CaCu2VF8 (calcium copper vanadium fluoride) (space group I-4) by PBE+U -> lattice constant a 5.294 Å, lattice constant c 10.54 Å
YAlBN3 (space group Cmcm) by r2SCAN+rVV10 (remark: doubtful: it includes the strain energy of another functional's geometry) -> formation energy -1.1 eV/atom
LaGdCuO4 (lanthanum gadolinium copper oxide) (space group Cmcm) by DFT (r2SCAN) -> magnetic moment 1.0 μB/atom
CdZnS2 (space group P3m1), +2% biaxial strain in the (10-10) plane by MACE-MPA-0 (machine-learned potential) -> volume 24 Å³/atom